{"compound": "monoclinic P2S3Sc6Si", "space_group": "No. 12", "method": "DFT-r2SCAN", "average interband dielectric loss factor ε″ over the 800–2500 nm band": 4.7}
{"compound": "CaIn2P2", "space_group": "R-3m", "method": "r²SCAN+rVV10", "average Bader volume per Ca atom [Å³]": 13.7, "average Bader volume per In atom [Å³]": 24.5, "average Bader volume per P atom [Å³]": 30.0}
{"compound": "tetragonal Ti-V-Fe compound TiV3Fe4", "space_group": "No. 123", "method": "DFT-r2SCAN", "3d-projected electron count per Ti site in the occupied bands": 2.9, "barycentre of the filled part of the Ti 3d band referenced to the Fermi energy [eV]": -2.09, "3d-projected electron count per V site in the occupied bands": 3.9, "barycentre of the filled part of the V 3d band referenced to the Fermi energy [eV]": -2.40, "3d-projected electron count per Fe site in the occupied bands": 6.8, "barycentre of the filled part of the Fe 3d band referenced to the Fermi energy [eV]": -2.83}
{"compound": "cubic scandium iron germanide (Sc4Fe7Ge6)", "space_group": "No. 229", "method": "DFT-r2SCAN", "⟨q_Bader⟩(Sc) [e]": 1.54, "⟨q_Bader⟩(Fe) [e]": -0.20, "⟨q_Bader⟩(Ge) [e]": -0.79}